Hf4MoGe3 (I4/mcm), (101) surface, 4.7 Å film / PBEsol / density of states within about 0.2 eV of the Fermi level 0.783 states/eV per atom
2H-ZnSe, Pb_Zn, 1 in 18 / PBEsol / substitution energy 1.53 eV
Zr5Mo (P4/mmm), (110)-oriented surface, 7.0 Å film / HSE06 / theoretical band gap 0.00 eV
CdCN2 (R-3m), Mn_Cd, 12.5% Mn / HSE06 / lattice constant a 3.546 Å / lattice constant c 14.47 Å / mean distance from the doped site to its 6 nearest neighbours 2.291 Å / change in volume per atom -1.514 %